YZnAsO (#166) by r2SCAN meta-GGA → ΔE$_f$ -2.0 eV atom⁻¹
In$_3$GaAl$_2$AsP$_5$ (#8) by PET-OMAD-S (machine-learned potential) → ΔE$_f$ -0.3 eV atom⁻¹
MgGa (#63) by HSE06 hybrid DFT (remark: doubtful: it includes the strain energy of another functional's geometry) → ΔE$_f$ -0.2 eV atom⁻¹; vs measured: MgGa (I41/a): formation enthalpy -21.07 kJ/mol, or -0.1092 eV/atom (derived from measured fusion and liquid mixing enthalpies, fusion and mixing calorimetry)
Sc$_4$AuGa$_3$ (#123) by SOGGA (remark: doubtful: it includes the strain energy of another functional's geometry) → ΔE$_f$ -0.7 eV atom⁻¹
Co6GaAl5 (Cmmm) by DFT (PBEsol) → ΔE$_f$ -0.6 eV atom⁻¹
Ir4Cu3Pd (C222) by DFT (PBEsol) → ΔE$_f$ 0.1 eV atom⁻¹
Hf3ZrSeTe7 (Cm), sheet, 1 layer by rVV10 → ΔE$_f$ -0.7 eV atom⁻¹
Li2CaAg2P2 (R-3m) by r²SCAN+SOC (remark: doubtful: it includes the strain energy of another functional's geometry) → ΔE$_f$ -0.7 eV atom⁻¹
CsRb$_2$Cr$_3$Se$_6$ (#8) by mBEEF → ΔE$_f$ -1.0 eV atom⁻¹
Cu$_3$Sn (#139) by r²SCAN+SOC → ΔE$_f$ 0.1 eV atom⁻¹; vs measured: Cu3Sn (phase not stated): formation enthalpy -8 kcal/mol (298 K)
Lu$_2$Sc$_2$CS$_3$ (#65) by PET-OMAD-S (machine-learned potential) → ΔE$_f$ -1.6 eV atom⁻¹
Nb2Mo2S3Se5 (Cm), sheet, 1 layer by r²SCAN+rVV10 → ΔE$_f$ -0.9 eV atom⁻¹
CaLa2P (R-3m) by rMS-RPBEl (remark: doubtful: it includes the strain energy of another functional's geometry) → ΔE$_f$ -0.8 eV atom⁻¹
barite (barium sulfate) by MACE-MPA-0 (machine-learned potential) → ΔE$_f$ -2.4 eV atom⁻¹; vs measured: formation enthalpy -1473.2 kJ/mol, or -2.5448 eV/atom (298 K)
Ti$_4$GaN$_2$ (#63) by DFT (PBEsol) → ΔE$_f$ -1.4 eV atom⁻¹
KCaSbI$_6$ (#149) by MACE-MPA-0+D3(BJ) (machine-learned potential) → ΔE$_f$ -1.3 eV atom⁻¹
Ga$_4$SbP$_3$ (#186) by PET-OMat-S (machine-learned potential) → ΔE$_f$ -0.3 eV atom⁻¹
Sr2HfZrO6 (P4/m) by DFT (PBEsol) → ΔE$_f$ -3.4 eV atom⁻¹
La$_2$Pd$_5$PtGa (#8) by r2SCAN meta-GGA → ΔE$_f$ -0.9 eV atom⁻¹
Hf$_3$V$_3$Ag$_4$ (#38) by MACE-MPA-0 (machine-learned potential) → ΔE$_f$ 0.0 eV atom⁻¹
CsRb$_2$Ag$_3$BiSb (#160) by r2SCAN meta-GGA → ΔE$_f$ -0.4 eV atom⁻¹
PbSn$_5$Se$_6$ (#12) by DFT (PBEsol) → ΔE$_f$ -0.5 eV atom⁻¹
Sc$_2$Se (#194) by SOGGA (remark: doubtful: it includes the strain energy of another functional's geometry) → ΔE$_f$ -1.0 eV atom⁻¹
MoInO4 (I41md) by HSE06 hybrid DFT (remark: doubtful: it includes the strain energy of another functional's geometry) → ΔE$_f$ -1.7 eV atom⁻¹
MgZnO2 (P4/nmm) by DFT-LDA (remark: doubtful: it includes the strain energy of another functional's geometry) → ΔE$_f$ -2.2 eV atom⁻¹
RbO4I (I41/a) by r2SCAN meta-GGA (remark: doubtful: two programs disagree under PBEsol) → ΔE$_f$ -0.9 eV atom⁻¹
InSbSeTe$_2$ (#166), ultrathin sheet, 1-layer-thick film by rev-vdW-DF2 → ΔE$_f$ -0.2 eV atom⁻¹
Bi2SbAs5Te6 (Pm) by r2SCAN meta-GGA → ΔE$_f$ 0.0 eV atom⁻¹
K$_2$Li$_2$PbO$_4$ (#12) by r2SCAN meta-GGA → ΔE$_f$ -1.6 eV atom⁻¹
HfVSe$_4$ (#11) by HSE06+D3(BJ) (remark: doubtful: it includes the strain energy of another functional's geometry) → ΔE$_f$ -1.1 eV atom⁻¹
antifluorite K2ReBr6 (Fm-3m) by r2SCAN meta-GGA (remark: not the ground state) → ΔE$_f$ -1.3 eV atom⁻¹; vs measured: formation enthalpy -1036 kJ/mol (single crystal, 298 K)
Ba$_2$Ag$_2$Cu$_2$SeS$_3$ (#8) by HSE06 hybrid DFT → ΔE$_f$ -1.0 eV atom⁻¹